Simulation summary

DFT (r2SCAN) run on InV2Ta (R-3m) finished: largest atomic moment = 2.37 μB, magnetisation = 0.01 T, size of the spin polarisation at Fermi level = 63 %
r2SCAN+U run on Fe2P2O7Cl2 (P-3) finished: largest atomic moment = 3.83 μB, magnetisation = 0.00 T, lead of parallel spins over the best other order = -6 meV per magnetic atom
DFT (r2SCAN) run on VS (P63/mmc) finished: largest atomic moment = 2.22 μB, magnetisation = 0.00 T, lead of parallel spins over the best other order = -354 meV per magnetic atom
DFT (r2SCAN) run on YCo2GaO5 (P63/mmc) finished: volume = 12.2 Å³ per atom